H2 adsorbed on the Si-terminated (011) surface of MnP-type RhSi (axes b < a < c) with 8.8 Cl per nm² adsorbed beforehand, periodic surface cell of 1.58 square nanometres / rev-vdW-DF2 / shortest interfacial H–Rh bond, adsorbate H to surface Rh: 1.86 angstrom / H–H bond length in the adsorbate: 0.83 angstrom